Simulation summary

| formula | space group | case | theory | remark | axial hyperfine parameter b of ⁹¹Zr (defined by A∥ = a + 2b) [MHz] |
|---|---|---|---|---|---|
| baddeleyite (ZrO2) | - | pair made of aluminum on the zirconium site and a fluorine interstitial (Al_{Zr}–F_{i}), charge -1, spin 1/2, about C1 symmetry, nucleus: Zr with 7 O at 2.09 to 2.29 Å and 1 F at 2.15 Å, 2.21 Å from the atom with the most spin | r2SCAN on HSE06 geometries | this charge is never the stable one; the isotropic part lacks core polarization; in a test radical the isotropic part was over 25% off the all-electron value | 0.74 |
| HfZrO4 | Pc | pair made of lanthanum on the hafnium site and titanium on the hafnium site (La_{Hf}–Ti_{Hf}), polar orthorhombic phase, Hf and Zr in alternate (001) planes, charge 0, spin 1/2, about C1 symmetry, nucleus: Zr with 7 O at 2.03 to 2.24 Å, 3.21 Å from the atom with the most spin | PBEsol on HSE06 geometries | hardly checked against measurements for such a metal; a lower, rearranged state exists; the isotropic part lacks core polarization | -0.36 |